Calculated properties

Calculations on the etch step *HfBr2 + HBr(g) → *HfBr2-Br + H (on 1 O) (HBr splitting its H-Br bond; once the site has reacted with 2 HBr) on bare m-HfO2(001) surface (cell area 1.06 nm²) with r²SCAN+rVV10 (remark: the surface is metastable, as it has a lower form) yield a Bader charge of the reacting Hf atom at the transition state of 2.61 e, a Bader charge of the reacting O atom at the transition state of -1.28 e, a Bader charge of the reacting Br atom at the transition state of -0.40 e and a Bader charge of the reacting H atom at the transition state of 0.35 e.